At the rev-vdW-DF2 level, Mo(CH$_{2}$CHCH$_{2}$)$_{4}$* → Mo(CH$_{2}$CHCH$_{2}$)$_{3}$(CH$_{2}$CHCH)* + H* on Mo(110) precovered with 9.1 NH/nm² (in-plane cell area 1.75 nm²) (remark: the layer has a lower arrangement that the search missed; the layer rearranges into a higher form than its reference, and a lower one may exist; a lower path may have been missed) shows a breaking C-H bond distance at the TS of 1.54 Å, a magnitude of the imaginary frequency at the transition state in the rigid-slab approximation of 1195 1/cm, a q$_{Bader}$(ads) at the TS of -1.99 e and a zero-point energy correction to the forward activation energy of -0.18 eV.

At the RPBE + defect scattering theory level, v$_{Nb}$–C$_{i}$ in Nb [Im$\bar{3}$m] shows a dilute-limit defect resistivity per at.% of 8.06 μΩ cm per at.%.

According to harmonic transition-state theory on RPBE//rev-vdW-DF2, the reaction SiN(CH3)2* + H* → HN(CH3)2* + Si* on Si-terminated ZrSi2(021) (axes c < a < b) (remark: the saddle is only one stage's, and another may be higher; DFT didn't follow the whole path) has a log10 of the forward rate constant in s⁻¹ at 200 °C, per site at unit coverages of -8.4, a log10 of the forward rate constant in s⁻¹ at 300 °C, per site at unit coverages of -4.9, a log10 of the forward rate constant in s⁻¹ at 400 °C, per site at unit coverages of -2.3 and a log10 of the reverse rate constant in s⁻¹ at 300 °C, per site at unit coverages of 4.0.

According to r2SCAN+rVV10, the etch step (*Si)2(*SiH)SiF + HF(g) + H2O(g) → (*Si)(*SiH)SiF2 + *SiH + H2O(g) (HF breaking the Si-Si back bond, with H2O as the proton's relay; doped with P; P in place of a subsurface Si, two bonds from the site) on Si(100)-(2×1), with one H on each dimer atom (1.18 nm² cell) (remark: not checked against measurements; a state is metallic, and so sensitive to the k-mesh) has a total adsorption energy of the two co-adsorbed reactants (negative for exothermic adsorption) of -0.94 eV and a reaction energy ΔE at the most favourable site found (isolated reactants to isolated products) of -0.88 eV.

At the transition-state theory on HSE06//r2SCAN+rVV10 with r2SCAN+rVV10's prefactor level, a lone zirconium adatom on monolayer WS$_{2}$ (remark: the same calculation in r2SCAN+rVV10 missed its lab check on barriers; the adatom is metastable, as it's lower once it enters or rearranges the surface) shows a Γ$_{hop}$ per path in the easiest direction at 25 °C of 31000 s⁻¹, a Γ$_{hop}$ per path in the easiest direction at 100 °C of 1.6e+06 s⁻¹, a Γ$_{hop}$ per path in the easiest direction at 250 °C of 1.5e+08 s⁻¹ and a Γ$_{hop}$ per path in the easiest direction at 400 °C of 1.8e+09 s⁻¹.

According to one-shot HSE06 on r2SCAN+rVV10 orbitals and geometries, an unsupported ultrathin film of rutile-phase TiO$_{2}$ (P42/mnm) consisting of 6 cation planes parallel to (110) (2×1 cell, bare faces, 1 aluminum in place of titanium and 1 fluorine in place of oxygen per 38 Å² cell, dopants in the second cation layer) (remark: not checked against measurements; one-shot gaps come out too wide in this compound; the k-mesh can miss a band edge) has an electron affinity χ on the dopant side of 4.28 eV, an E$_{vac}$ − E$_{CBM}$ at the far surface of 4.38 eV and a calculated band gap (counting any surface states) of 3.88 eV.

At the DD-r2SCAN level, the point defect Fe$_{i}$ in sapphire (Al$_{2}$O$_{3}$) (spin state with total moment 1 μB for defect charge -1 and 2 μB for defect charge -2) (remark: one charge is never the lowest (negative U); the spin is unsure; a lower electronic state was found; one vibration describes it poorly; such values missed their lab check) shows a Huang–Rhys factor in charge state -1, starting from the geometry of charge state -2 of 33, an effective phonon frequency ħΩ for charge state -1 in the -1/-2 configuration coordinate diagram of 38 meV and an effective phonon frequency ħΩ for charge state -2 in the -1/-2 configuration coordinate diagram of 44 meV.

According to hybrid DFT (HSE06), Zn$_{Ga}$–O$_{P}$ in GaP (charge-state-specific ground-state geometry) (remark: not checked against measurements) has a formation energy change ΔE$_{form}$ of the defect in charge state 0 for a -1.5% hydrostatic change in cell volume of -104 meV, a formation energy change ΔE$_{form}$ of the defect in charge state 0 for a +1.5% hydrostatic change in cell volume of 94 meV, a strain-induced change in formation energy of the defect in charge state 0, most favourable orientation, (001) biaxial strain of -2% of -180 meV, a strain-induced change in formation energy of the defect in charge state 0, most favourable orientation, (001) biaxial strain of +2% of 125 meV, an E$_{form}$(ε = -1%) − E$_{form}$(ε = 0), uniaxial σ ∥ [110], q = 0, lowest-energy orientation of -66 meV and an E$_{form}$(ε = +1%) − E$_{form}$(ε = 0), uniaxial σ ∥ [110], q = 0, lowest-energy orientation of 5 meV.